First-principles data

PBE+D3(BJ) gives Re2Mo2S3Te5 (Pm, #6) a DOS within ~0.4 eV of EF of 0.199 states/eV per atom.
PBEsol predicts that rutile HfO2 (P42/mnm) has a formation enthalpy of -3.6 eV atom⁻¹. Measurements on HfO2 (phase not stated) find a formation enthalpy of -1145.5 kJ/mol.
r2SCAN+rVV10 gives zinc-blende ZnS (F-43m) (remark: doubtful: it includes the strain energy of another functional's geometry) an energy relative to the P63mc phase of -1.21 meV per atom.
PET-MAD-S 1.6 (machine-learned potential) predicts that Tl3ClBr2 (P-6m2) (+2.4% biaxial strain in the (0001) plane) has a wavenumber of the lowest-lying optical phonon at the Brillouin zone centre (negative if imaginary) of 21.34 cm^-1.
rev-vdW-DF2 predicts that fluorite-type PtGa2 (Fm-3m, #225) has a DOS within ~0.2 eV of EF of 0.434 states/eV per atom and an average Fermi velocity of 9.431 10⁵ m/s.
optB88-vdW gives WTiO4 (I-4m2, #119) (external pressure of 5 GPa) a calculated band gap of 0.0 eV.
PET-OMat-S (machine-learned potential) gives TaRuRhCo (Pmmm) (at 5 GPa) a volume per atom of 14 Å^3/atom.
LDA gives ReSSe (R3m, #160) a volume per atom of 18 Å^3/atom.
PBE+SOC predicts that Hf2Au (I4/mmm, #139) has a DOS within ~0.2 eV of EF of 0.377 states/eV per atom and an average Fermi velocity of 4.737 10⁵ m/s.
PBE gives Pb2HfTiO6 (P4/mmm) a volume per atom of 13 Å^3/atom.
r2SCAN+rVV10 gives K2TaNbO6 (R3m, #160) (external pressure of 4 GPa) (remark: doubtful) a direction-averaged hole mass mh (harmonic mean) of 1.459 m0.
MACE-MPA-0 (machine-learned potential) gives Cs2PbSnBr6 (P4/mmm, #123) a formation enthalpy of -1.4 eV atom⁻¹.
r2SCAN gives HfTi3Si4 (Pmmm, #47) a volume per atom of 15 Å^3/atom.
PBEsol gives a 2D sheet of Sn2Pb2P2IBr an average nearest-neighbor distance ⟨dNN⟩ of 2.714 angstrom, a thickness excluding van der Waals radii of 9.356 angstrom, a unit-cell edge length a of 4.202 angstrom, a length of lattice vector b of 4.786 angstrom and an average distance from the Pb site to its 3 nearest neighbors of 2.705 angstrom.
rigid-ion Morse (force field) predicts that Ba2SrTi3O9 (Amm2) (remark: doubtful; without LO-TO splitting) has a top zone-centre optical mode of 695 cm^-1.
PBE predicts that tetragonal rutile vanadium dioxide (+2.4% uniaxial strain parallel to [001]) has a DOS within ~0.2 eV of EF of 0.515 states/eV per atom, a spin polarization near the Fermi level of 99.83 % and a highest spin moment of any atom of 1.190 μB.